Simulation summary

Task: estimate the harmonic transition-state theory on RPBE//rev-vdW-DF2 result for TiBr4* + H* → TiBr3* + HBr* on the Si-terminated TiSi(210) surface (b < c < a) (remark: the barrier may be too low, as DFT didn't follow the whole path).
Answer: log₁₀(k1/s⁻¹), forward step, per site with θ = 1 for each adsorbed reactant, T = 200 °C -1.1, log₁₀(k1/s⁻¹), forward step, per site with θ = 1 for each adsorbed reactant, T = 300 °C 1.4, log₁₀(k1/s⁻¹), forward step, per site with θ = 1 for each adsorbed reactant, T = 400 °C 3.1 and common logarithm of the rate constant of the back reaction in s⁻¹ per site, at 300 °C and unit coverages 5.7

Q: What does LAK on r2SCAN geometries give for GaN:S (P6₃mc) with [S] = 9.2×10²⁰ cm⁻³ (2.08% of N sites) (periodic array of neutral dopants, at the undoped r2SCAN lattice, no spin-orbit coupling) (remark: the same calculation in HSE06 missed its lab check)?
A: The theoretical shift in bandgap energy from the undoped to the doped crystal (host-like band edges) is 0.024 eV.

Q: What does r2SCAN-D4/SMD//B3LYP-D4 give for the aqueous cleavage of the Si-Si bond of Si(OH)3-SiH3 (a cluster model of silicon) by HCl (3 further explicit waters, etchant at 1 mol/L, its parts already together, direct path with no adduct) (remark: this method missed its lab check; the change with temperature is unreliable)?
A: The log10 of the per-bond transition state theory rate in s⁻¹ at 80 °C with 1 M preformed etchant complex is -7.0.

Q: What does ωB97M-V//ωB97X-D3(BJ) give for gaseous Fe(CO)4 (name: tetracarbonyliron) (remark: not checked against measurements; the double hybrid and the other functionals disagree; a ground state's spin is unsure)?
A: The VEA is 1.37 eV.

Q: What does rev-vdW-DF2 give for the band of the antisymmetric C-H stretch of CH3 bonded to O (6 modes per cell) at the reacting site after the step O-H* + Hf(OMe)4 → O-Hf(OMe)3* + MeOH on α-cristobalite SiO2(101) with 4.9 single silanols per nm² (1.6 nm² cell) (remark: not checked against measurements; the product may have lower forms)?
A: The IR intensity per cell from the dynamic dipole normal to the surface is 38 km/mol.

Q: What does r2SCAN+rVV10 give for (Mg, Hf)-codoped w-GaN with Mg on 4.17% and Hf on 4.17% of cation sites (stress-free, one quasi-random Ga44Mg2Hf2N48 cell, lowest unconstrained path found for polarization reversal in 48 formula units)?
A: The transition-state cell volume normalised by the number of cation sites is 23.58 Å3, the c/a ratio at the transition state is 1.639 and the theoretical bandgap (at the transition state) is 2.1 eV.

Task: estimate the RPBE on rescaled r2SCAN geometries result for P bound to a monovacancy in Cu (Fm-3m) (P next to 12 Cu, including the vacancy's formation, P taken from P2 gas) (remark: not checked against measurements).
Answer: solution energy without ZPE correction -0.41 eV and solution energy including r2SCAN zero-point energy -0.40 eV

Task: estimate the HSE06 result for tetragonal (P42/nmc) HfO2 with Ca on 3.12% of the cation sites and compensating vacancies on 1.56% of the O sites (stress-free, one quasi-random Hf31CaO63 cell) (remark: not checked against measurements; the tetragonal cell is distorted, and is tetragonal only on average).
Answer: pseudocubic lattice parameter, shortest axis 5.073 Å, intermediate pseudocubic lattice parameter 5.088 Å and longest pseudocubic lattice constant 5.198 Å